Simulation summary

WPt2Ni, (100)-oriented film, ~10 Å slab cut parallel to the {110} planes of the tetragonal parent structure; PBEsol+DMFT; largest lasting moment of a d shell in the paramagnet: 0.110 μB; largest instantaneous moment of a d shell: 1.041 μB; mass enhancement of the quasiparticles: 1.147
Cd2HgS3 [P1, no. 1], Cu-on-Cd substitution (site 2 of 3), 1 out of 12; PET-OMat-S (machine-learned potential); substitution energy: 1.3 eV